Simulation summary

periodic (100) heterostructure of rutile-structured TiO2 and SnO2, 7 and 1 cation planes in turn, stress-free
functional: DFT-LDA
remark: not checked against measurements; the rutile cell can't hold a distortion that may lower it
energy above the phase-separated mixture of 0.875 rutile TiO2 and 0.125 rutile SnO2: 32.1 meV per formula unit